{"formula": "Mn3Co2Ni7", "sg": "P2/m", "xc": "DFT-PBEsol", "shortest bond length from Mn to its first coordination sphere [angstrom]": 2.439, "longest center-to-vertex distance in the Mn coordination polyhedron [angstrom]": 2.496}
{"formula": "cubic HfO2", "sg": "Fm-3m", "xc": "DFT-PBE", "a-axis lattice constant [angstrom]": 5.096, "density ρ [g cm⁻³]": 10.57, "mean distance to the closest neighbouring atom [angstrom]": 2.206, "expt.": "a = 5.115 Å (fluorite), density 10.3 g/cm³ (fluorite, high-temperature phase)"}
{"formula": "CuNiV", "sg": "Imm2", "xc": "DFT (LDA)", "N(E_F) [states/eV per atom]": 0.670, "average band velocity magnitude at E_F [10⁵ m/s]": 3.640}
{"formula": "Se2W", "case": "nanosheet", "xc": "DFT-PBE", "mean 2D Young's modulus [N/m]": 115.4}
{"formula": "LuScSi2O7", "sg": "C2", "xc": "DFT-PBE", "remark": "doubtful: it includes the strain energy of another functional's geometry", "formation energy from the elements [eV atom⁻¹]": -3.18}
{"formula": "Cu2NiPt", "sg": "R3m", "xc": "optB88-vdW", "mean density of states in a window of roughly ±0.2 eV centred on E_F [states/eV per atom]": 0.896, "average band velocity magnitude at E_F [10⁵ m/s]": 3.513, "DOS spin polarization near E_F [%]": -44.29, "maximum site-projected spin moment [Bohr magnetons]": 0.360}
{"formula": "Co3IrSi4", "sg": "R3", "xc": "GFN1-xTB (tight binding)", "remark": "without LO-TO splitting", "highest phonon wavenumber at q = 0 (without LO–TO splitting) [cm⁻¹]": 387}
{"formula": "HfNb2O8Zr", "sg": "Pmm2", "case": "+2.25% equibiaxial strain in (001), other strain components zero", "xc": "DFT-PBE", "remark": "doubtful: the average over energy may be far from the value at the Fermi level itself, and can even change the other way", "mean density of states in a window of roughly ±0.4 eV centred on E_F [states/eV per atom]": 0.502}
{"formula": "BiSbTe3", "case": "nanosheet", "xc": "HSE06@PBE", "calculated band gap [eV]": 0.66}
{"formula": "LaPb2TaO6", "sg": "P4/mmm", "xc": "SevenNet-0 (machine-learned potential)", "formation energy from the elements [eV atom⁻¹]": -2.03}
{"formula": "Cd8Se3Te5", "sg": "Pm", "case": "-2.4% uniaxial deformation along [010]", "xc": "DFT (LDA)", "V/N [Å^3/atom]": 30.6}
{"formula": "Ag2Br6Sn", "sg": "Fm-3m", "xc": "PET-OMat-S+D3(BJ) (machine-learned potential)", "lowest optical phonon frequency at Γ (imaginary shown as negative) [cm⁻¹]": -88.25}